amorphous In-Ga-O with In:Ga = 1:5, Ga atom (bonded to 4 O; 3.34 Å from the defect) at an O vacancy (charge +2; the missing O was bonded to 1 In and 2 Ga; nearest metals Ga at 2.2 Å, In at 2.3 Å, Ga at 2.7 Å, Ga at 2.9 Å and Ga at 3.3 Å); r2SCAN (remark: such values missed their lab check; a learned potential made the glass); quadrupole coupling C_Q of ⁷¹Ga 10.9 MHz; field-gradient asymmetry η 0.85
amorphous Ga-Zn oxide (Ga:Zn = 1:1), Ga atom (with a share of the trapped electrons; neighbours O at 1.87, 1.92 and 1.94 Å; nearest metal Ga at 2.46 Å; 4.96 Å from the defect) at interstitial H (charge -1; as a hydroxyl; nearest metals Zn at 2.4 Å, Zn at 2.5 Å, Ga at 2.6 Å, Ga at 2.8 Å and Zn at 3.0 Å); LAK on r2SCAN geometries (remark: such values missed their lab check; a learned potential made the glass; metals trap two of the electrons; includes a lasting rearrangement of the glass; the sign means little, as η is near 1); quadrupole coupling C_Q of ⁷¹Ga 27.6 MHz; field-gradient asymmetry η 0.94
amorphous In-Ga-Zn oxide (In:Ga:Zn = 1:2:1), Ga atom (bonded to 4 O; 3.06 Å from the defect) at interstitial H (charge -1; as a hydroxyl; nearest metals Zn at 2.5 Å, Ga at 2.5 Å, Ga at 2.6 Å, Zn at 2.9 Å and Ga at 3.1 Å); LAK on r2SCAN geometries (remark: such values missed their lab check; a learned potential made the glass; it may ionize in a larger cell; metals trap two of the electrons, and in HSE06 such forms are almost never as stable as charge +1; includes a lasting rearrangement of the glass); quadrupole coupling C_Q of ⁷¹Ga -8.1 MHz
amorphous multicomponent oxide with In, Ga and Zn cations in a mole ratio of 1:3:2, Ga atom (neighbours O at 1.83, 1.83 and 1.94 Å; H at 1.55 Å; nearest metal Zn at 2.78 Å; 1.55 Å from the defect) at interstitial H (charge -1; as H on metal; nearest metals Ga at 1.6 Å, Zn at 2.3 Å, Zn at 2.4 Å, Ga at 2.7 Å and Zn at 3.1 Å); r2SCAN (remark: such values missed their lab check; a learned potential made the glass; usually not the lowest form at this charge); quadrupole coupling C_Q of ⁷¹Ga 22.8 MHz; field-gradient asymmetry η 0.65
amorphous In-Ga-O with In:Ga = 2:1, Ga atom (bonded to 5 O at 1.85 to 2.06 Å), quenched structure 4, no defects; r2SCAN with semicore states (remark: such values missed their lab check; a learned potential made the glass); quadrupole coupling C_Q of ⁷¹Ga -9.6 MHz
amorphous In-Ga-O with In:Ga = 1:2, Ga atom (bonded to 4 O; 1.79 Å from the defect) at an O vacancy (charge +2; the missing O was bonded to 1 In and 2 Ga; nearest metals Ga at 1.8 Å, In at 2.1 Å, Ga at 2.6 Å, Ga at 3.2 Å and In at 3.3 Å); HSE06 on r2SCAN geometries (remark: such values missed their lab check; a learned potential made the glass; includes a lasting rearrangement of the glass); quadrupole coupling C_Q of ⁷¹Ga 20.5 MHz
amorphous multicomponent oxide with In, Ga and Zn cations in a mole ratio of 3:1:1, Ga atom (bonded to 4 O; 1.65 Å from the defect) at an O vacancy (charge +2; the missing O was bonded to 2 In and 1 Ga; nearest metals Ga at 1.7 Å, In at 2.1 Å, In at 2.3 Å, In at 3.2 Å and Ga at 3.3 Å); r2SCAN (remark: such values missed their lab check; a learned potential made the glass); quadrupole coupling C_Q of ⁷¹Ga 19.1 MHz; field-gradient asymmetry η 0.58
amorphous Ga-Zn-O with Ga:Zn = 1:2, Ga atom (bonded to 5 O; 2.98 Å from the defect) at an O vacancy (charge +2; the missing O was bonded to 2 Ga and 1 Zn; nearest metals Zn at 2.8 Å, Ga at 2.9 Å, Ga at 3.0 Å, Zn at 3.0 Å and Ga at 3.3 Å); r2SCAN (remark: such values missed their lab check; a learned potential made the glass; includes a lasting rearrangement of the glass); quadrupole coupling C_Q of ⁷¹Ga 23.6 MHz; field-gradient asymmetry η 0.53
amorphous multicomponent oxide with In, Ga and Zn cations in a mole ratio of 2:3:1, Ga atom (bonded to 4 O; to 5 O without the defect; 3.86 Å from the defect) at interstitial H (charge -1; as a hydroxyl; nearest metals Ga at 2.3 Å, Ga at 2.3 Å, Ga at 2.7 Å, In at 2.8 Å and In at 2.9 Å); r2SCAN (remark: such values missed their lab check; a learned potential made the glass; metals trap two of the electrons, and in HSE06 such forms are almost never as stable as charge +1); quadrupole coupling C_Q of ⁷¹Ga 12.2 MHz; field-gradient asymmetry η 0.60
a-InGaZnO4 model prepared by cooling at 3 K/ps, Ga atom (bonded to 5 O; 3.30 Å from the defect) at interstitial H (charge +1; as a hydroxyl; nearest metals Ga at 2.4 Å, Zn at 2.5 Å, In at 2.9 Å, Zn at 3.0 Å and Ga at 3.3 Å); HSE06 on r2SCAN geometries (remark: such values missed their lab check; a learned potential made the glass); quadrupole coupling C_Q of ⁷¹Ga 17.9 MHz
am-Ga2O3, Ga atom (bonded to 4 O; to 5 O without the defect; 2.43 Å from the defect) at an O vacancy holding one H (charge +1; as H on metal; the missing O was bonded to 3 Ga; nearest metals Ga at 1.9 Å, Ga at 2.0 Å, Ga at 2.4 Å, Ga at 2.8 Å and Ga at 3.6 Å); r2SCAN (remark: such values missed their lab check; a learned potential made the glass); quadrupole coupling C_Q of ⁷¹Ga 15.3 MHz; field-gradient asymmetry η 0.22
amorphous Ga-Zn oxide (Ga:Zn = 2:1), Ga atom (bonded to 4 O; 3.81 Å from the defect) at an O vacancy holding one H (charge +1; as H on metal; the missing O was bonded to 2 Ga and 1 Zn; nearest metals Ga at 1.7 Å, Zn at 1.8 Å, Ga at 3.0 Å, Zn at 3.3 Å and Ga at 3.5 Å); HSE06 on r2SCAN geometries (remark: such values missed their lab check; a learned potential made the glass); quadrupole coupling C_Q of ⁷¹Ga -18.1 MHz
amorphous multicomponent oxide with In, Ga and Zn cations in a mole ratio of 1:4:1, Ga atom (bonded to 4 O; 3.74 Å from the defect) at an O vacancy (charge +2; the missing O was bonded to 2 Ga and 1 Zn; nearest metals Zn at 2.0 Å, Ga at 2.3 Å, Ga at 2.6 Å, In at 3.0 Å and Ga at 3.7 Å); LAK on r2SCAN geometries (remark: such values missed their lab check; a learned potential made the glass; includes a lasting rearrangement of the glass); quadrupole coupling C_Q of ⁷¹Ga 27.2 MHz
amorphous multicomponent oxide with In, Ga and Zn cations in a mole ratio of 1:1:4, Ga atom (bonded to 4 O; 3.30 Å from the defect) at interstitial H (charge +1; as a hydroxyl; nearest metals Zn at 2.4 Å, Zn at 2.4 Å, Zn at 2.4 Å, Zn at 2.6 Å and In at 2.7 Å); LAK on r2SCAN geometries (remark: such values missed their lab check; a learned potential made the glass; includes a lasting rearrangement of the glass); quadrupole coupling C_Q of ⁷¹Ga 15.6 MHz
amorphous In-Ga-O with In:Ga = 1:1, Ga atom (bonded to 4 O; 3.71 Å from the defect) at an O vacancy (charge 0; the missing O was bonded to 2 In and 1 Ga; nearest metals Ga at 1.6 Å, In at 2.0 Å, In at 2.3 Å, In at 3.6 Å and In at 3.7 Å); LAK on r2SCAN geometries (remark: such values missed their lab check; a learned potential made the glass; the sign means little, as η is near 1); quadrupole coupling C_Q of ⁷¹Ga -18.5 MHz
amorphous Ga-Zn-O with Ga:Zn = 5:1, Ga atom (bonded to 5 O; 3.84 Å from the defect) at an O vacancy holding one H (charge +1; as H on metal; the missing O was bonded to 3 Ga; nearest metals Ga at 1.9 Å, Ga at 2.0 Å, Ga at 2.1 Å, Ga at 3.0 Å and Ga at 3.5 Å); r2SCAN (remark: such values missed their lab check; a learned potential made the glass); quadrupole coupling C_Q of ⁷¹Ga -20.3 MHz; field-gradient asymmetry η 0.53
amorphous multicomponent oxide with In, Ga and Zn cations in a mole ratio of 4:1:1, Ga atom (bonded to 5 O at 1.88 to 1.99 Å), quenched structure 5, no defects; LAK on r2SCAN geometries (remark: such values missed their lab check; a learned potential made the glass); quadrupole coupling C_Q of ⁷¹Ga 22.0 MHz
amorphous In-Ga-O with In:Ga = 3:1, Ga atom (bonded to 5 O at 1.82 to 2.22 Å), quenched structure 7, no defects; LAK on r2SCAN geometries (remark: such values missed their lab check; a learned potential made the glass); quadrupole coupling C_Q of ⁷¹Ga 16.3 MHz
amorphous multicomponent oxide with In, Ga and Zn cations in a mole ratio of 1:3:6, Ga atom (bonded to 5 O at 1.90 to 1.98 Å), quenched structure 6, no defects; r2SCAN with semicore states (remark: such values missed their lab check; a learned potential made the glass); quadrupole coupling C_Q of ⁷¹Ga 8.3 MHz
amorphous In-Ga-Zn oxide (In:Ga:Zn = 2:1:1), Ga atom (bonded to 5 O at 1.89 to 2.02 Å), defect-free, quenched sample 8; LAK on r2SCAN geometries (remark: such values missed their lab check; a learned potential made the glass); quadrupole coupling C_Q of ⁷¹Ga 16.8 MHz